DFT results

r²SCAN predicts that an In atom (with a share of the trapped electrons; neighbours O at 2.07, 2.11 and 2.20 Å; nearest metal Zn at 2.63 Å; 4.41 Å from the defect) at interstitial H (charge -1; as a hydroxyl; nearest metals In at 2.5 Å, Zn at 2.6 Å, Ga at 2.6 Å, In at 2.6 Å and In at 3.0 Å) in amorphous oxide with a metal composition of In:Ga:Zn = 2:1:1 (remark: such values missed their lab check, which had only other elements; a learned potential made the glass; it may ionize in a larger cell; metals trap two of the electrons, and in HSE06 such forms are almost never as stable as charge +1; includes a lasting rearrangement of the glass; the sign means little, as η is near 1) has a quadrupole coupling C_Q of ¹¹⁵In of 225 MHz and a field-gradient asymmetry η of 0.99. rev-vdW-DF2 predicts that the band of the Si-N stretch of NH2 bonded to Si (mixed with the motion of the slab's own bonds; one mode per cell) at the reacting site before the step N-H* + SiMe3(NMe2) → N-SiMe3* + HNMe2 on alpha-cristobalite SiO2 (101) surface carrying 4.9 × 10¹⁴ NH2/cm² (1.6 nm² cell) (remark: one of several forms of this termination) has a mean length of the stretching bonds of 1.719 Å.